First-principles data

Compound; Space group; Case; Functional; Remark; Result
KInTe2; I4/mcm; no spin; r2SCAN+rVV10; -; "shear modulus μ 14 GPa; Young's modulus E 34.5 GPa"
ilmenite-type MgGeO3; -; -; r²SCAN; -; "Wulff shape elongation 1; flatness of the equilibrium crystal habit 1.29; percentage area of the main crystallographic form in the equilibrium habit 23 %; surface energy weighted by Wulff facet area fractions 1.411 J/m²; formation energy of a 5 nm nanoparticle -2.235 eV atom⁻¹; particle sphericity from the Wulff construction 0.95"
monoclinic HfZr4N4; #12; -; r2SCAN+rVV10; -; cell volume per atom 13.2 A^3/atom
orthorhombic Li2MgGeO4; #31; -; HSE06; -; magnetic moment 0.00 μB/atom
monoclinic Na2ZnRhO4; #13; -; r²SCAN; -; electron effective mass 8.83 m0
orthorhombic TbCoO3; #62; (100) surface plane; band alignment (HSE06, as a correction to r2SCAN+rVV10); "about 0.3 eV less on a face of like energy; 4f levels left out"; "HSE06 limiting barrier height for carriers from InP -0.01 eV; HSE06 CBO vs. InP at the lowest-energy facet -0.01 eV"
orthorhombic Y2CuGe; #38; -; r²SCAN; -; "shear modulus μ 50 GPa; Young's modulus E 123 GPa"
monoclinic TiSn7O16; #5; -; r2SCANh; -; "ρ 6.81 g/cm³; energy above the lowest-energy combination of other phases 25 meV per atom"